First-principles data

| compound | space group | case | method | remark | result | experiment |
|---|---|---|---|---|---|---|
| hcp Cu | - | Co substitutional (Co_Cu), 1 out of 36 | GGA-PBE | - | average DOS within approximately ±0.4 eV of the Fermi level 0.344 states/eV per atom; near-EF spin polarization -14.87 %; total magnetic moment per cell 0.825 Bohr magnetons; largest atomic spin magnetic moment 1.025 Bohr magnetons | - |
| Ni | Fm-3m | (111) surface, 7.9 Å film | revPBE | doubtful: it includes the strain energy of another functional's geometry | surface energy 1.68 J m-2 | Ni (Fm-3m): mean surface energy = 2.28 J/m² (crystal-vapor) |